{"formula": "ZnIn2SnP4", "sg": "P-42m, no. 111", "case": "temperature: 300", "xc": "Boltzmann equation in PET-MAD, on a structure that the potential relaxed and DFT didn't", "off-diagonal share of the lattice thermal conductivity at 300 K in an MLIP-based BTE calculation [%]": 0.12, "fraction of the scattering of heat-carrying phonons arising from four-phonon (4ph) processes at 300 K in a Boltzmann transport calculation with a machine learning interatomic potential (MLIP) [%]": 20.9, "phonon mean free path at 50% cumulative lattice thermal conductivity at 300 K (BTE, machine-learning potential) [nm]": 395.7, "MLIP lattice thermal conductivity in the a direction at 300 K from the phonon BTE [W/(m K)]": 40.44, "κ_ph,b (300 K, MLIP + BTE) [W/(m K)]": 40.44, "MLIP-based BTE lattice thermal conductivity along c at 300 K [W/(m K)]": 42.53}
{"formula": "Ag2MgSnTe4", "sg": "I-42m, no. 121", "case": "temperature: 300", "xc": "Boltzmann equation in PET-MAD, on a structure that the potential relaxed and DFT didn't", "off-diagonal share of the lattice thermal conductivity at 300 K in an MLIP-based BTE calculation [%]": 5.33, "fraction of the scattering of heat-carrying phonons arising from four-phonon (4ph) processes at 300 K in a Boltzmann transport calculation with a machine learning interatomic potential (MLIP) [%]": 24.6, "phonon mean free path at 50% cumulative lattice thermal conductivity at 300 K (BTE, machine-learning potential) [nm]": 54.2, "MLIP lattice thermal conductivity in the a direction at 300 K from the phonon BTE [W/(m K)]": 1.56, "κ_ph,b (300 K, MLIP + BTE) [W/(m K)]": 1.56, "MLIP-based BTE lattice thermal conductivity along c at 300 K [W/(m K)]": 1.30}
{"formula": "CuTa2O6", "sg": "P2_1/c, no. 14", "case": "temperature: 300", "xc": "Boltzmann equation in PET-OMat, on a structure that the potential relaxed and DFT didn't", "off-diagonal share of the lattice thermal conductivity at 300 K in an MLIP-based BTE calculation [%]": 15.81, "fraction of the scattering of heat-carrying phonons arising from four-phonon (4ph) processes at 300 K in a Boltzmann transport calculation with a machine learning interatomic potential (MLIP) [%]": 9.4, "phonon mean free path at 50% cumulative lattice thermal conductivity at 300 K (BTE, machine-learning potential) [nm]": 13.1, "MLIP lattice thermal conductivity in the a direction at 300 K from the phonon BTE [W/(m K)]": 3.51, "κ_ph,b (300 K, MLIP + BTE) [W/(m K)]": 3.75, "MLIP-based BTE lattice thermal conductivity along c at 300 K [W/(m K)]": 3.17}
{"formula": "CaPtTeO6", "sg": "P312, no. 149", "case": "temperature: 300", "xc": "Boltzmann equation in PET-MAD, on a structure that the potential relaxed and DFT didn't", "off-diagonal share of the lattice thermal conductivity at 300 K in an MLIP-based BTE calculation [%]": 1.14, "fraction of the scattering of heat-carrying phonons arising from four-phonon (4ph) processes at 300 K in a Boltzmann transport calculation with a machine learning interatomic potential (MLIP) [%]": 4.8, "phonon mean free path at 50% cumulative lattice thermal conductivity at 300 K (BTE, machine-learning potential) [nm]": 48.4, "MLIP lattice thermal conductivity in the a direction at 300 K from the phonon BTE [W/(m K)]": 16.55, "κ_ph,b (300 K, MLIP + BTE) [W/(m K)]": 16.55, "MLIP-based BTE lattice thermal conductivity along c at 300 K [W/(m K)]": 4.56}